{"formula": "CdIn4Sb4S", "sg": "R3m", "xc": "r2SCAN+rVV10", "crystallographic density Dx [g cm⁻³]": 5.51, "E_compound − E_competing phases [meV/atom]": 36, "cohesive energy [eV atom⁻¹]": 2.90}